- F atom transfer from adsorbed SiF2 to the Si-terminated NbSi2(10-12) surface, leaving SiF*: optB88-vdW//rev-vdW-DF2 (remark: the same calculation in rev-vdW-DF2 missed its lab check) activation energy from the adsorbed reactant 0.53 eV, apparent activation barrier, referenced to the gas-phase reactant -1.23 eV
- the reaction MoO2(acac)2* → MoO2(acac)* + acac* on Mo(110) precovered with 9.1 H per nm², 1.75 nm² cell, acac: acetylacetonate: r2SCAN+rVV10//rev-vdW-DF2 (remark: the same calculation in rev-vdW-DF2 missed its lab check on clean surfaces' barriers; the barrier may be too high, as the path starts above the reactants' lowest state; the path may rise further; only an estimate, as no saddle converged) activation energy from the adsorbed reactant 1.40 eV, apparent activation barrier, referenced to the gas-phase reactant -4.84 eV
- the reaction Ti(N(CH3)2)3* → Ti(N(CH3)2)2* + N(CH3)2* on Si-terminated TiSi(210) (axes b < c < a): r2SCAN+rVV10//rev-vdW-DF2 (remark: the same calculation in rev-vdW-DF2 missed its lab check) activation energy from the adsorbed reactant 0.96 eV
- AlH2(CH2CHCH2)* dissociation to AlH(CH2CHCH2)* + H* on the NiAl(110) surface exposing both Al and Ni: rev-vdW-DF2 (remark: this method missed its lab check) activation energy from the adsorbed reactant 0.09 eV, apparent activation barrier, referenced to the gas-phase reactant -2.03 eV